DFT results

adsorbed Re monomer on ML 1T-SnS$_2$ | r²SCAN+rVV10 (remark: a lower site may have been missed; the adatom is metastable, as it's lower once it enters or rearranges the surface; may depend on the cell and k-mesh) | minimum adatom–S distance in the ground-state adsorption geometry 2.20 Å | h$_{ad}$ at the global-minimum site (zero at the clean surface's outermost atom) 0.16 Å | Bader charge at the most stable site 0.76 e | magnitude of the adatom's Hirshfeld magnetic moment (spin only) at the lowest-energy site 0.26 μB